Calculated properties

When WTeMo2O12 [P4] is calculated with PBE0 (remark: doubtful: it includes the strain energy of another functional's geometry), the energy of mixing from WMoO6 and TeMoO6 in the P4cc structure is 12.31 meV/atom.